{"formula": "non-crystalline InGaZnO₄ formed by cooling at 270 kelvin per picosecond", "case": "Zn atom (bonded to 6 O; 2.37 Å from the defect) at interstitial H (charge +1; as a hydroxyl; nearest metals Zn at 2.4 Å, Zn at 2.5 Å, Ga at 2.6 Å, In at 2.8 Å and Zn at 2.8 Å)", "xc": "r2SCAN", "remark": "not checked against measurements; a learned potential made the glass; includes a lasting rearrangement of the glass; without the cell's charged background, about 0.2 eV higher per unit of positive charge; with the core hole its sign may differ", "Zn 1s binding energy shift in the initial-state approximation, relative to the Zn mean in the pristine film [eV]": -0.17, "initial-state Zn 1s core-level shift (CLS) from the same atom's binding energy in the pristine structure [eV]": 0.01}
{"formula": "C15 Al₂Lu", "xc": "r2SCAN + Boltzmann transport", "remark": "this method missed its lab check", "carrier mean free path of the electrons at 295 K, as the ρλ product over the electron-phonon resistivity [nm]": 6.86, "current-weighted electron mean free path at 295 K [nm]": 8.06}
{"formula": "hexagonal AlN", "sg": "P6₃mc", "case": "S replacing N at the I_2 fault, (0001) plane,, charge +1", "xc": "HSE06 on r2SCAN geometries", "remark": "not checked against measurements", "dopant segregation energy at the site closest to the fault plane, taken from the side of the polar fault with the lower dopant energy, negative values meaning segregation is favored [eV]": -0.015, "dopant segregation energy at the most favorable site near the fault, taken from the side of the polar fault with the lower dopant energy, negative values meaning segregation is favored [eV]": -0.030}
{"formula": "ZrO₂, tetragonal, S.G. P42/nmc, 6.25% of cation sites occupied by Ti", "case": "clamped to the polar phase's (001) plane at 0% biaxial strain, in its own lowest orientation, one quasi-random Zr30Ti2O64 cell", "xc": "LDA", "remark": "not checked against measurements", "pseudocubic lattice parameter, shortest axis [angstrom]": 4.995, "pseudocubic lattice parameter b_pc, with a_pc ≤ b_pc ≤ c_pc [angstrom]": 5.018, "longest cell edge in the pseudocubic setting [angstrom]": 5.201}
{"formula": "the reaction Ta((CH3)3CN)(NH2)* → Ta(NH2)* + (CH3)3CN* on N-terminated ε-TaN(10-11)", "xc": "r2SCAN+rVV10//rev-vdW-DF2", "remark": "the same calculation in rev-vdW-DF2 missed its lab check", "reaction barrier measured from the adsorbed reactant [eV]": 1.19}
{"formula": "the reaction Ru(CH3)Cp(CO)2(g) + 1/3 CH3OH(g) + 37/6 O2(g) → Ru(s) + 19/3 CO2(g) + 2 CO(g) + 14/3 H2(g)", "xc": "RPBE//rev-vdW-DF2", "remark": "this method missed its lab check, putting depositions too far uphill", "reaction energy (electronic) [eV]": -22.56, "Gibbs free energy of reaction at 200 °C and 1 bar partial pressure of each gas [eV]": -26.36, "Gibbs free energy of reaction at 300 °C and 1 bar partial pressure of each gas [eV]": -27.00, "Gibbs free energy of reaction at 400 °C and 1 bar partial pressure of each gas [eV]": -27.64}
{"formula": "organosilica glass (SiCOH) with Si:CH3 = 3:2 (model composition Si₂₇C₁₈O₄₅H₅₄)", "case": "reaction Si-CH3 + NH3 → Si-NH2 + CH4 of one molecule with one Si-CH3 bond, at one 1.83 Å bond picked for a low product, with the attacked Si bonded to 3 O and 1 C, and the leaving C to 3 H and 1 Si at angles of 110°, 111° and 113° to the bond", "xc": "PBE0-D3(BJ) on r2SCAN+rVV10 geometries", "remark": "not checked against measurements; the glass is a bond-switching model", "encounter complex energy relative to the infinitely separated molecule and glass [eV]": -0.21}
{"formula": "hydroxylated monoclinic HfO₂(-111) surface (2.3 terminal OH/nm², 2.3 bridging OH/nm²)", "case": "surface O atom (bonded to 3 Hf, and to Hf of the adsorbate; 1.1 Å below the adsorbate-free surface's top heavy atom) beside intact adsorbed HfCl4, coverage 0.76 per nm²", "xc": "r2SCAN+rVV10", "remark": "partly dissociated, with a bond stretched by over 18%; at best metastable, as a reacted form is lower; a bond of the surface opens", "smallest bond length d(O–Hf) [angstrom]": 2.25, "longest O-Hf bond distance [angstrom]": 2.30, "distance from surface O to the bonded Hf atom of the adsorbate [angstrom]": 2.21}
{"formula": "gaseous TaCl5(py)", "case": "name: pentachloro(pyridine)tantalum", "xc": "binary-encounter-Bethe (BEB) theory on Hartree-Fock orbitals with an ωB97M-V threshold", "remark": "not checked against measurements; Hartree-Fock's electronic state may differ from DFT's", "total electron impact ionisation cross-section at 12 eV [Å²]": 0.301, "total electron impact ionisation cross-section at 15 eV [Å²]": 3.17, "total electron impact ionisation cross-section at 20 eV [Å²]": 9.97, "total electron impact ionisation cross-section at 30 eV [Å²]": 19.6, "total electron impact ionisation cross-section at 50 eV [Å²]": 27.9, "total electron impact ionisation cross-section at 70 eV [Å²]": 29.6}
{"formula": "β-phase Si₃N₄(0001) with 6.0 NH₂ and 6.0 NH per nm² and 0.7 HCl per nm² adsorbed on it", "case": "1.50 nm² cell", "xc": "r2SCAN+rVV10", "E_VBM − E_vac of the slab [eV]": -5.08, "E_CBM − E_vac of the slab [eV]": -0.99}
{"formula": "Co_4 cluster on the clean GaN(10-10) surface", "case": "unreacted with the surface", "xc": "PBEsol", "remark": "the same calculation in r2SCAN+rVV10 missed its lab check; the flat form isn't level", "energy of the heaped or upright form less the flat-lying form [eV]": 0.43}
{"formula": "aqueous hydrolysis of the Si-N bond of Si(OH)₃-N(SiH₃)₂ (Si3N4 cluster model) assisted by F⁻", "case": "3 further explicit waters, etchant at 1 mol/L, direct path with no adduct", "xc": "ωB97M-V/C-PCM//B3LYP-D4", "remark": "this method missed its lab check; the change with temperature is unreliable; ωB97M-V's Si-N barriers are far below those from measured etch rates", "common logarithm of the transition-state theory (TST) rate per bond per second in 1 molar etchant at 80 °C": -2.6}
{"formula": "PF₃ on Rh(111) with 4.0 preadsorbed CO per nm²", "case": "1.01 nm² cell", "xc": "rev-vdW-DF2", "Bader charge on the adsorbate (net) [e]": 0.14, "adsorption-induced work function shift Δφ [eV]": -0.26, "highest adsorbate normal-mode frequency (harmonic approximation) [cm^-1]": 847}
{"formula": "wurtzite Al₀.₆₇Sc₀.₃₃N(0001) film sandwiched between two Al(111) electrodes under short-circuit boundary conditions", "case": "8 cation planes thick, ordered alloy with zigzag chains of the rarer cation, fcc Al strained to fit the film, abrupt single-domain model, with 1/3 N removed and 1/3 O added for each outermost cation at its top interface, polarized toward the top interface", "xc": "LDA on r2SCAN+rVV10 geometries", "remark": "the same calculation in HSE06 missed its lab check; an electrode reconstructed; a band edge may be pinned at the Fermi level", "n-type SBH (polarization away from the interface) [eV]": 0.64, "φ_Bn at the interface where P points from the film into the electrode [eV]": 0.19, "p-type Schottky barrier with polarisation pointing away from the interface [eV]": 2.05, "hole injection barrier at the electrode to which the polarization points [eV]": 2.50}
{"formula": "reaction RhCl(CO)* → RhCl* + CO* on Si-terminated MnP-type RhSi(011) (axes b < a < c)", "xc": "RPBE//rev-vdW-DF2", "remark": "this method puts whole depositions too far uphill", "Δ_rE for separately adsorbed species [eV]": 0.66}
{"formula": "a Ge dangling bond (backed by three Ge) near the interface of GeO2 on Ge(001) (model 2)", "case": "0.2 Å into the Ge from interface 2, total charge 0, reaction: Ge• + H2 → Ge-H + H", "xc": "HISS + transition-state theory with a kT/h prefactor", "remark": "one path at one site in one model; the released atom ends up bonded, not free; not checked against measurements", "log10 of the zero-point-energy-corrected forward reaction frequency in Hz (s⁻¹) at 125 °C": -2.4, "log10 of the zero-point-energy-corrected forward reaction frequency in Hz (s⁻¹) at 400 °C": 4.1, "log10(k_reverse [s⁻¹]) at 125 °C, incl. ZPE": -2.3, "log10(k_reverse [s⁻¹]) at 400 °C, incl. ZPE": 4.2}
{"formula": "amorphous phase of In-Ga-Zn-O with 10:1:1 cation stoichiometry", "case": "O atom (bonded to 3 In and 1 Zn at 1.96 to 2.18 Å), defect-free, quenched sample 1", "xc": "r2SCAN with semicore states", "remark": "such values missed their lab check; a learned potential made the glass", "¹⁷O quadrupole coupling C_Q (eQV_zz/h) [MHz]": 1.27}
{"formula": "one Mn atom on free-standing monolayer h-BN with a single B vacancy, at 6% biaxial tension", "xc": "HSE06+rVV10 on r2SCAN+rVV10 geometries", "remark": "the same calculation in r2SCAN+rVV10 missed its lab check", "E_ads at the most favorable site, referenced to the isolated atom, positive for binding [eV]": 8.21, "transition-state energy relative to the isolated atom, for passage through the sheet [eV]": -8.22}
{"formula": "Li2BaMg2Si2", "sg": "R-3m", "xc": "r2SCAN", "lattice parameter a (hexagonal setting) [angstrom]": 4.568, "lattice parameter c (hexagonal setting) [angstrom]": 26.180}
{"formula": "Ti vacancy in a stack of orthorhombic Hf0.5Zr0.5O2 between TiN(111) electrodes with 5.6 more O per nm²", "case": "in the electrode's outer plane at interface 1, at a site bonded to 3 N + 3 O, 6.3×10¹³ per cm²", "xc": "r2SCAN", "remark": "one site in one model; the oxide holds a little charge at the Fermi level; only its sign was checked against measurements", "shift of the metal/oxide barrier for electrons (positive toward higher effective work function) [eV]": 0.11}
{"formula": "polar orthorhombic (Pca21) HfO₂ with Ga on 18.8% of the cation sites and compensating vacancies on 4.69% of the O sites", "case": "stress-free, one quasi-random Hf26Ga6O61 cell", "xc": "r2SCAN+rVV10", "remark": "not checked against measurements", "bulk modulus (Voigt–Reuss–Hill average) [GPa]": 182, "polycrystalline shear modulus in the Hill approximation [GPa]": 87}
{"formula": "Ni(dmap)2 adsorbed on Ni/Si-terminated NiSi(111)", "case": "dmap: 1-dimethylamino-2-propoxide", "xc": "detailed balance with unit sticking on r2SCAN+rVV10//rev-vdW-DF2", "remark": "the same calculation in rev-vdW-DF2 missed its lab check on binding energies; some starts fell apart, so it may be short-lived", "lg(k_des/s⁻¹) at T = 200 °C": -13.0, "lg(k_des/s⁻¹) at T = 300 °C": -7.5, "lg(k_des/s⁻¹) at T = 400 °C": -3.7}
{"formula": "an O vacancy in amorphous In-Ga oxide (In:Ga = 2:1)", "xc": "HSE06", "remark": "a learned potential made the glass; not checked against measurements; the RPA puts such levels lower in energy; some of its traps are shallow in r2SCAN, and may ionise in a larger cell", "SD over samples of the (+2/0) charge-transition level between the most stable sites of each charge [eV]": 0.09}
{"formula": "hcp Zn", "xc": "rev-vdW-DF2", "minimum Zn-Zn distance [angstrom]": 2.643}